Calculated properties

monoclinic Ni2AgS4 (space group P2/m), under an applied pressure of 9 GPa; PBEsol+DMFT; maximum long-time d-shell magnetic moment in the paramagnetic phase 0.086 μB; max. d-shell μ_inst 1.112 μB; quasiparticle mass enhancement factor m*/mb 1.147
FeRh2S4 (space group P-1), +2% uniaxial strain along [001], other dimensions held; PBEsol+DMFT; maximum long-time d-shell magnetic moment in the paramagnetic phase 0.962 μB; max. d-shell μ_inst 1.813 μB; quasiparticle mass enhancement factor m*/mb 2.208
hexagonal Mn6ZnSn (space group P-6m2); PBEsol+DMFT (remark: not the ground state); maximum long-time d-shell magnetic moment in the paramagnetic phase 1.840 μB; max. d-shell μ_inst 2.599 μB
orthorhombic Cr3Ir13 (space group Amm2); PBEsol+DMFT; maximum long-time d-shell magnetic moment in the paramagnetic phase 0.889 μB; max. d-shell μ_inst 2.275 μB; quasiparticle mass enhancement factor m*/mb 1.341
orthorhombic Nb4Ni (space group Fmmm); PBEsol+DMFT; maximum long-time d-shell magnetic moment in the paramagnetic phase 0.110 μB; max. d-shell μ_inst 1.743 μB; quasiparticle mass enhancement factor m*/mb 1.159
Mn2Ga2S5 (space group P63/mmc), on the lattice of Co2Ga2S5; PBEsol+DMFT; maximum long-time d-shell magnetic moment in the paramagnetic phase 4.372 μB; max. d-shell μ_inst 4.428 μB
IrNi3Cu2 (space group P-3m1); PBEsol+DMFT; maximum long-time d-shell magnetic moment in the paramagnetic phase 0.214 μB; max. d-shell μ_inst 1.046 μB; quasiparticle mass enhancement factor m*/mb 1.551
cubic ZrCo5 (space group F-43m); PBEsol+DMFT; maximum long-time d-shell magnetic moment in the paramagnetic phase 1.533 μB; max. d-shell μ_inst 1.829 μB